crystal  symmetry  case  functional  remark  magnetic moment [μB per atom]
Fe₃Al₂(100)  Fdd2  8.6 Å film  r²SCAN  doubtful: the cells may differ in a second way, such as a distortion that only some of them made, so their differences needn't come from the stated change  1.43